Computed values

Compound & Symmetry & Theory & V/N [Å³ per atom] \\
\hline
TiTa5Ge3 & R3 & r2SCAN & 17.9 \\
In2Ga2Al2P3N3 & Pmm2 & PBEsol & 16.6 \\
Cu4Ag2Al9 & C2 & PBEsol & 14.6 \\
Hf6GaBi2 & P-62m & PBEsol & 21.4 \\